First-principles data

AgRuO3 (R-3c); r2SCAN meta-GGA; in-plane (ab) electron effective mass: 5.7 m0; electron effective mass along c: 2.5 m0
Np3S8SnTl2 (R3m); r2SCAN+rVV10; in-plane (ab) electron effective mass: 20 m0
C15H11NO3 (P-1); r2SCAN+rVV10; me* (11° from c*): 2.5 m0; conduction-band effective mass at 14° from [110]: 13 m0; conduction-band effective mass at 14° from [1−10]: 36 m0
C7H9NO6S (P-1); r2SCAN+rVV10; conduction-band effective mass at 5° from [1−10]: 1.9 m0; conduction-band effective mass at 17° from [110]: 3.2 m0
MgCd2Br6 (C2/m); r2SCAN+rVV10; me* (8° from c*): 0.31 m0; effective mass of electrons along the crystallographic b axis: 0.32 m0; effective mass mn* for electrons 8° away from the a axis: 0.40 m0
F5FeNaORb2 (I4mm); r2SCAN+U; in-plane (ab) electron effective mass: 6.6 m0; electron effective mass along c: 2.6 m0
Na2PaTe3 (C2/m); r2SCAN+rVV10; conduction-band effective mass at 5° from [101]: 7.2 m0; conduction-band effective mass at 5° from [10−1]: 10 m0; effective mass of electrons along the crystallographic b axis: 16 m0
Cs3SbSe4 (Pnma); r2SCAN+rVV10; effective mass of electrons along the crystallographic b axis: 0.45 m0; electron effective mass along c: 1.1 m0; electron effective mass me* along the a direction: 1.2 m0
CrRbS4Sn (Pm); r2SCAN+rVV10; electron effective mass me* along the a direction: 0.41 m0; effective mass of electrons along the crystallographic b axis: 0.60 m0; electron effective mass perpendicular to the ab plane: 5.6 m0
Ag4O5Te (C2/c); r2SCAN meta-GGA; electron mass in a direction 3° away from the perpendicular to the b–c plane: 0.51 m0; effective mass of electrons along the crystallographic b axis: 0.54 m0; electron m* at 3° relative to the c axis: 0.66 m0
LiH2PO2 (C2/m); r2SCAN+rVV10; effective mass of electrons along the crystallographic b axis: 0.49 m0; me* (9° from c*): 1.4 m0; effective mass mn* for electrons 9° away from the a axis: 2.6 m0
BO6V3 (Pnma); r2SCAN+U; effective mass of electrons along the crystallographic b axis: 2.0 m0; electron effective mass me* along the a direction: 39 m0; electron effective mass along c: 50 m0
S4TaTc (Pm); r2SCAN+rVV10; effective mass of electrons along the crystallographic b axis: 1.6 m0; effective mass mn* for electrons 2° away from the a axis: 3.8 m0; me* (2° from c*): 37 m0
C11H24N2O4 (P1); r2SCAN+rVV10; conduction-band effective mass at 14° from [110]: 3.5 m0; conduction-band effective mass at 25° from [1−10]: 25 m0
ordered Ba0.5Sr1.5Pb (Pmc21); r2SCAN meta-GGA; electron effective mass me* along the a direction: 0.095 m0; electron effective mass along c: 0.21 m0; effective mass of electrons along the crystallographic b axis: 0.38 m0
In2CrBr8 (C2/m); r2SCAN+U+rVV10; effective mass of electrons along the crystallographic b axis: 3.3 m0
K2S6Tb2Zr (C2/m); r2SCAN+rVV10; effective mass of electrons along the crystallographic b axis: 0.48 m0; electron mass in a direction 3° away from the perpendicular to the b–c plane: 0.79 m0; electron m* at 3° relative to the c axis: 1.6 m0
Sr7Y6SF30 (R-3); r2SCAN meta-GGA; in-plane (ab) electron effective mass: 19 m0
xilingolite (Bi2Pb3S6); r2SCAN+rVV10; effective mass of electrons along the crystallographic b axis: 0.13 m0; electron effective mass me* along the a direction: 0.21 m0
Br2CeGdO2 (P4mm); r2SCAN+rVV10; in-plane (ab) electron effective mass: 1.6 m0; electron effective mass along c: 39 m0
AlCeKS4 (P21/m); r2SCAN+rVV10; electron effective mass me* along the a direction: 17 m0; effective mass of electrons along the crystallographic b axis: 36 m0
BaLa2(Te3O8)(TeO3)2 (C2/c); r2SCAN meta-GGA; effective mass of electrons along the crystallographic b axis: 1.9 m0; me* (6° from c*): 7.4 m0; effective mass mn* for electrons 6° away from the a axis: 17 m0
CePaO4 (R-3m); r2SCAN meta-GGA; in-plane (ab) electron effective mass: 3.3 m0
MgNa2Se2 (Ibam); r2SCAN+rVV10; electron effective mass along c: 0.23 m0; electron effective mass me* along the a direction: 0.24 m0; effective mass of electrons along the crystallographic b axis: 0.27 m0